Calculated properties

Pb3ZnS4 in P4/mmm by PET-MAD-S 1.6 (machine-learned potential) => G_Hill 23.43 GPa, VRH Young's modulus 61.13 GPa, c11 87.96 GPa, c12 52.28 GPa, c13 20.86 GPa, c33 105.6 GPa
CO₂ in P4₂/mnm, tetragonal by rVV10 => G_Hill 4.58 GPa, VRH Young's modulus 11.92 GPa, c11 11.41 GPa, c12 8.76 GPa, c13 8.86 GPa; vs experimental value: CO2 (solid, Pa-3): Young's modulus = 13.12 GPa (80 K)